crystal & symmetry & functional & remark & ΔE$_{mix}$ vs. R$\bar{3}$m CdFCl and R$\bar{3}$m CaFCl [meV per atom] \\
\hline
CaCd$_3$F$_4$Cl$_4$ & Pm & LDA & doubtful: it includes the strain energy of another functional's geometry & -4.074 \\
Ca3CdF4Cl4 & Pm & LC-ωPBE & doubtful: it includes the strain energy of another functional's geometry & -4.782 \\